Simulation summary

Ba(H₂O₂)₂(O₂) (space group No. 15) by r2SCAN, of the electrons alone, at long wavelengths -> n 1.728, linear birefringence 0.102
sodium lanthanum oxide (space group No. 129) by r2SCAN, of the electrons alone -> n 1.754, linear birefringence 0.050
yttrium indate (space group No. 161) by r2SCAN, of the electrons alone, at long wavelengths -> n 2.027, linear birefringence 0.049
RbVTeO6 (space group P21) by r2SCAN, of the electrons alone, at long wavelengths -> n 2.116, linear birefringence 0.129
Na₂PdTeSe (space group No. 36) by r2SCAN, of the electrons alone, at long wavelengths -> n 2.876
CsVO₂(SeO₃) (space group No. 4) by r2SCAN, of the electrons alone, at long wavelengths -> n 1.765, linear birefringence 0.061
CaTiF6 (space group Fm-3m) by r2SCAN, of the electrons alone, at long wavelengths -> n 1.430, linear birefringence 0.000
sodium tetrafluoroscandate (space group No. 125) by PBEsol, of the electrons alone, at long wavelengths -> n 1.540, linear birefringence 0.062 [experiment: NaScF4 (hexagonal): refractive index 1.431 (at 589 nm, in the basal plane)]
K₂GeCl₆ (space group No. 186) by r2SCAN, of the electrons alone, at long wavelengths -> n 1.684, linear birefringence 0.028
KLi3Se2 (space group C2/m) by PBEsol, of the electrons alone -> n 2.047, linear birefringence 0.039
lithium calcium borate (space group No. 176) by r2SCAN, of the electrons alone, at long wavelengths -> n 1.649, linear birefringence 0.018
beta-cadmium(II) oxalate by r2SCAN, of the electrons alone, at long wavelengths -> n 1.721, linear birefringence 0.254
CaPbHgO₄ (space group No. 10) by r2SCAN, of the electrons alone, at long wavelengths -> n 2.381, linear birefringence 0.052
Rb2CuScBr6 (space group Fm-3m) by r2SCAN, of the electrons alone -> n 2.010, linear birefringence 0.000
TiIrP (space group F-43m) by r2SCAN, of the electrons alone, at long wavelengths -> n 3.970, linear birefringence 0.000
barium tellurite (space group No. 160) by r2SCAN, of the electrons alone, at long wavelengths -> n 2.114, linear birefringence 0.115